Compound, Space group, Case, Theory, Result
anatase-type IrO2, -, -, optB88-vdW, average DOS within approximately ±0.2 eV of the Fermi level 0.597 states/eV per atom; G_Hill 72.84 GPa; polycrystalline Young's modulus (Hill) 196.1 GPa; E − E_rutile 344.3 meV per atom; Poisson's ratio (Voigt–Reuss–Hill average) 0.346; polycrystalline longitudinal sound velocity 5.535 km/s
orthorhombic AuLaSSe, "Amm2, orthorhombic", pressure: 1 GPa, LDA, average DOS within approximately ±0.2 eV of the Fermi level 0.209 states/eV per atom; average Fermi velocity 9.146 10⁵ m/s